DFT results

crystal	space group	case	functional	remark	result	measured
GeSi5	Imm2	-	PET-OMat-S (machine-learned potential)	without LO-TO splitting	top zone-centre optical mode 496 cm^-1	-
TiSiO4	F-43m	-	SCAN	-	theoretical band gap Eg 4.58 eV	-
Nb1 P2 Ta1	Fmm2	-	GGA-PBEsol	-	calculated density 8.963 g/cm3; nearest-neighbor distance averaged over all atoms 2.521 Å; cell length a 6.639 Å; unit cell dimension b 13.16 Å; lattice parameter c 11.40 Å	-
NbMn2Al	Fm-3m	-0.5% biaxial strain in the (001) plane	LDA	-	net magnetic moment μ 0.48 μB/atom	-
Ca6 Cl6 P1 Sb1	P4/mmm	on the lattice of Ca6PAsCl6	PET-OMAD-S (machine-learned potential)	-	lowest optical-branch frequency at the BZ center (negative for an imaginary mode) 52.88 cm^-1	-
C4 Ge1 Sn5	R3m	+0.75% biaxial strain in the (0001) plane	rev-vdW-DF2	-	mean atomic volume 18.5 Å3/atom	-
RbLiTa2O6	Pmm2	-	r²SCAN+rVV10	doubtful: it includes the strain energy of another functional's geometry	formation energy -2.92 eV atom⁻¹	-
Mo1 O6 W1	Cmm2	-	HSE06@PBE	-	theoretical band gap Eg 2.74 eV	-
As1 F5	I4/m	-0.8% biaxial strain in the (001) plane	LDA	-	theoretical lowest direct band-gap energy E_dir 4.398 eV	-
Cd2 Mg1 S4 Zn1	P3m1	-2.4% uniaxial strain along [11-20]	GGA-PBEsol	-	mean atomic volume 22.6 Å3/atom	-
As2 Cr1 Mn1	Pmc2₁	-	MACE-MPA-0 (machine-learned potential)	-	G_VRH 69.29 GPa; polycrystalline Young's modulus (Hill) 150.2 GPa; ν_VRH 0.084; vL (polycrystal) 4.635 km/s; transverse elastic wave velocity in the polycrystal 3.124 km/s; θD from elastic constants 411.6 K	-
Hf1 O6 Sr2 Ti1	P4/mbm	-	RPBE	doubtful: it includes the strain energy of another functional's geometry	formation energy -3.03 eV atom⁻¹	-
In2GaAlO6	R3	+2.25% uniaxial strain along [0001]	GGA-PBE	doubtful	hole eff. mass (directional harmonic avg.) 1.671 m₀	-
Ge6 N11 Y3	P4bm	+1.5% biaxial strain in the (001) plane	PET-OMAD-S+D3(BJ) (machine-learned potential)	-	strain energy 3.154 meV/atom; mean in-plane stress (negative in compression) 2.633 GPa	-
Hf1 O4 Si1	P-4m2	-	RPBE	doubtful: it includes the strain energy of another functional's geometry	formation energy -2.41 eV atom⁻¹	Hf1 O4 Si1 (hafnon (zircon structure), I41/amd): formation enthalpy -2050.6 kJ/mol (298 K, drop solution calorimetry)
Ge6 Hf1 Ta2	C222	-3% biaxial strain in the (100) plane, other dimensions held	r²SCAN	-	theoretical band gap Eg 0.00 eV	-
zinc-blende GaAs	-	-1% biaxial strain in the (110) plane	PBE+D4	-	hole eff. mass (directional harmonic avg.) 0.071 m₀; strain energy 2.239 meV/atom; mean in-plane stress (negative in compression) -1.600 GPa	unstrained GaAs (F-43m): hole mass 0.5 m_e (298 K)
AlSb	F-43m	-	LDA	-	bulk modulus 56 GPa	bulk modulus 58.2 GPa (zincblende)
MgGeN2	R-3m	-	GGA-PBE	without LO-TO splitting	top zone-centre optical mode 641 cm^-1	-
Cd1 K4 P2	R-3m	+2% uniaxial strain along [0001]	HSE06@PBE	-	theoretical band gap Eg 1.60 eV	-
Bi1 O6 Pb2 Ta1	Amm2	-0.75% biaxial strain in the (001) plane	HSE06@PBE	-	theoretical band gap Eg 2.27 eV	-
Al2NAs	P3m1	at 2 GPa	LDA	-	D(E) averaged from about 0.4 eV below to about 0.4 eV above EF 0.242 states/eV per atom	-
Mn2GaAlGe2	P4mm	-2.4% biaxial strain in the (110) plane	GGA-PBEsol	-	net magnetic moment μ 0.52 μB/atom	-
C5 Si5 Sn1 Ta1	P3	+3% uniaxial strain along [11-20]	GGA-PBEsol	-	D(E) averaged from about 0.4 eV below to about 0.4 eV above EF 0.224 states/eV per atom	-